DFT results

anatase titanium dioxide, complex of H in an interstitial position and an Y atom occupying a Ti lattice site, charge +1, spin 1/2, about Cs symmetry, nucleus: O with 2 Ti at 2.13 Å and 1 Y at 2.34 Å, with the most spin by PBEsol on HSE06 geometries (remark: a lower, rearranged state exists) -> ¹⁷O Fermi contact term -26.4 MHz, uniaxial hyperfine constant b of the oxygen-17 nucleus (A∥ = a + 2b) -103 MHz, ¹⁷O quadrupole coupling constant -10.9 MHz, local spin population from Voronoi analysis 0.718 electrons
the reaction Rh(hfac)(CO)2* → Rh(CF3C(O)CC(CF3)O)(CO)2* + H* on Rh(211) precovered with 11.2 B per nm², 1.78 nm² cell, hfac: hexafluoroacetylacetonate by rev-vdW-DF2 (remark: the surface itself rearranges) -> C-H separation at the saddle point for the dissociating bond 1.76 Å, magnitude of the imaginary frequency at the transition state in the rigid-slab approximation 794 cm-1, net Bader charge of the adsorbate at the transition state -1.57 e, ZPE correction to the forward barrier -0.16 eV
diffusion of the O vacancy along the Σ5 (310)[001] symmetric tilt grain boundary in rock-salt MgO, charge state 0 by HSE06 (remark: the same calculation in r2SCAN missed its lab check; not relaxed in its magnetic state) -> E_segr vs the same defect in bulk MgO (<0 = bound) -0.60 eV
disilicon dinitride oxide (Si2N2O) (Cmc21), complex of an Al atom occupying a Si lattice site and an Al atom occupying a Si lattice site, charge 0, spin 1, about C1 symmetry, nucleus: O with 2 Si at 1.61 to 1.64 Å, 4.54 Å from the atom with the most spin by DD-PBE0 on HSE06 geometries -> ¹⁷O Fermi contact term -5.57 MHz, uniaxial hyperfine constant b of the oxygen-17 nucleus (A∥ = a + 2b) -2.15 MHz, ¹⁷O quadrupole coupling constant -5.25 MHz, local spin population from Voronoi analysis 0.021 electrons
amorphous In-Zn oxide (In:Zn = 5:1), O atom (bonded to 4 In; to 3 In without the defect; 2.71 Å from the defect) at an O vacancy holding one H (charge +1; as H on metal; the missing O was bonded to 4 In; nearest metals In at 2.0 Å, In at 2.4 Å, In at 2.4 Å, In at 2.9 Å and In at 3.4 Å) by LAK on r2SCAN geometries (remark: such values missed their lab check; a learned potential made the glass) -> ¹⁷O quadrupolar coupling constant C_Q 2.43 MHz
amorphous-phase TiSi2O6, one Xe atom, at one cell's bottleneck, in a ring of 4 Ti, 4 Si and 8 O atoms, centred 1.75 Å from the nearest atom of the undisturbed glass, closest contact Xe to O 2.91 Å by PBE0-D3(BJ) on r2SCAN+rVV10 geometries (remark: not checked against measurements; a learned potential made the glass; bonds of the glass change) -> Ea for permeation (highest transition state on the easiest route through the glass vs. the free gas) 2.67 eV, diffusion energy barrier ΔE_diff (top of the easiest pathway through the glass, with the lowest-energy site as zero) 2.93 eV
one Rh-for-Si substitution 1.5 Å deep in IrSi(011) with Si termination, axes chosen so that b < a < c by BEEF-vdW on rescaled rev-vdW-DF2 geometries (remark: the same calculation in rev-vdW-DF2 missed its lab check on pure metals; a whole plane shifted sideways, so it may depend on the slab's size) -> ΔE_sub (Rh from Rh(s), Si to Si(s)) 2.52 eV
nickel monosilicide (NiSi) (Pnma), V_Si–Br complex, Br coordination: 6 Ni + 2 Si by PBEsol on rescaled r2SCAN geometries (remark: not checked against measurements; the small cell strains the interstitial, raising its energy) -> interstitial Br–vacancy binding energy without zero-point correction (positive = attractive) 4.18 eV, Br–vacancy binding energy (relative to interstitial Br, positive for attraction, with r2SCAN ZPE correction) 4.18 eV